Simulation summary

compound & symmetry & system & theory & remark & average nearest-neighbour interatomic distance [Å] & slab thickness between the outermost nuclei [Å] & shortest nearest-neighbor distance [Å] \\
\hline
FeMnNi & I4mm, #107 & (110) surface plane, t_film = 5.2 Å & PBE & not the ground state & 2.462 & 4.110 & 2.437 \\